At the HSE06 level, Rh on Dy's site in Dy2O3 (space group Ia-3) (on the 8a site with 6 O neighbours at a mean 2.28 Å) (remark: a charge may not be stable) shows a lower end of the stable charge-state range of -4 e. According to DD-RSH-CAM, a P_i center in corundum (Al2O3) (remark: a lower state may be missing; the guest may have taken a host atom's site; this method missed its lab check) has a lower end of the stable charge-state range of -3 e.